{"formula": "BiSbSeTe2", "sg": "C2/m", "case": "+0.8% biaxial strain in the (100) plane", "xc": "rev-vdW-DF2", "energy relative to the unstrained cell [meV/atom]": 0.766, "mean in-plane stress, positive in tension [GPa]": 0.543}
{"formula": "tetragonal Ba2NbO6Sc", "sg": "P4/mmm, #123", "case": "(001)-plane biaxial strain: +4.5%", "xc": "PET-MAD-S 1.6 (machine-learned potential)", "energy relative to the unstrained cell [meV/atom]": 51.17, "mean in-plane stress, positive in tension [GPa]": 12.11}
{"formula": "Ba2TiSnO6", "sg": "P4/mmm", "case": "-0.8% biaxial strain in the (100) plane", "xc": "PBE", "energy relative to the unstrained cell [meV/atom]": 1.661, "mean in-plane stress, positive in tension [GPa]": -2.455}
{"formula": "CuAu-ordered GaP0.5As0.5", "case": "(100)-plane biaxial strain: +2%", "xc": "LDA", "energy relative to the unstrained cell [meV/atom]": 9.047, "mean in-plane stress, positive in tension [GPa]": 3.382}
{"formula": "tetragonal Co6TaTi", "sg": "P4/mmm, #123", "case": "+1.5% uniaxial strain parallel to [100]", "xc": "EAM (force field)", "energy relative to the unstrained cell [meV/atom]": 0.913, "uniaxial stress, positive in tension [GPa]": 1.579}
{"formula": "monoclinic Fe3Mn", "sg": "P2/m, #10", "case": "under +2.25% shear between [001] and [010]", "xc": "MEAM (force field)", "energy relative to the unstrained cell [meV/atom]": 1.868, "shear stress [GPa]": 2.243}
{"formula": "WMoS3Se", "sg": "P3m1", "case": "+0.8% biaxial strain in the (0001) plane", "xc": "PBE+D3(BJ)", "energy relative to the unstrained cell [meV/atom]": 1.827, "mean in-plane stress, positive in tension [GPa]": 2.155}
{"formula": "tetragonal ordered Ta0.5Nb0.5Ru3", "sg": "P4/mmm, #123", "case": "+0.75% uniaxial strain parallel to [100]", "xc": "PBEsol", "remark": "doubtful", "energy relative to the unstrained cell [meV/atom]": 0.451}
{"formula": "monoclinic Co4LaP4Y", "sg": "C2/m, #12", "case": "(001)-plane biaxial strain: -2%", "xc": "SevenNet-0 (machine-learned potential)", "energy relative to the unstrained cell [meV/atom]": 7.526, "mean in-plane stress, positive in tension [GPa]": -4.257}
{"formula": "4H-SiC", "sg": "P63mc", "case": "+0.8% uniaxial strain along [1-100]", "xc": "CHGNet 0.3.0 (machine-learned potential)", "energy relative to the unstrained cell [meV/atom]": 0.320, "uniaxial stress, positive in tension [GPa]": 1.154}
{"formula": "alpha-BW", "case": "-3% uniaxial strain parallel to [110]", "xc": "SevenNet-0 (machine-learned potential)", "energy relative to the unstrained cell [meV/atom]": 3.009, "uniaxial stress, positive in tension [GPa]": -3.387}
{"formula": "novgorodovaite (CaCH2O3Cl)", "case": "(001)-plane biaxial strain: -2%", "xc": "PBEsol", "energy relative to the unstrained cell [meV/atom]": 4.879, "mean in-plane stress, positive in tension [GPa]": -3.176}
{"formula": "PbTe", "sg": "P63/mmc", "case": "-1.5% biaxial strain in the (0001) plane", "xc": "CHGNet 0.3.0 (machine-learned potential)", "energy relative to the unstrained cell [meV/atom]": 1.879, "mean in-plane stress, positive in tension [GPa]": -0.545}
{"formula": "tetragonal MoO6Re", "sg": "P4/nmm, #129", "case": "(001)-plane biaxial strain: -1.5%", "xc": "MACE-MPA-0 (machine-learned potential)", "energy relative to the unstrained cell [meV/atom]": 8.176, "mean in-plane stress, positive in tension [GPa]": -6.064}
{"formula": "orthorhombic AuTh", "sg": "Cmcm, #63", "case": "(001)-plane biaxial strain: +1%", "xc": "MACE-MPA-0 (machine-learned potential)", "energy relative to the unstrained cell [meV/atom]": 1.258, "mean in-plane stress, positive in tension [GPa]": 0.751}
{"formula": "β-Lu2O7Si2", "case": "+2.4% uniaxial strain parallel to [100]", "xc": "PBEsol", "energy relative to the unstrained cell [meV/atom]": 4.786, "uniaxial stress, positive in tension [GPa]": 5.304}